DFT results

formula & symmetry & theory & lattice parameter a [Å] & c lattice constant [Å] & calculated density [g cm⁻³] & mean nearest-neighbour distance [Å] \\
\hline
Sn$_{2}$S$_{3}$Se & No. 156 & rev-vdW-DF2 & 3.729 & 11.91 & 4.776 & 2.625 \\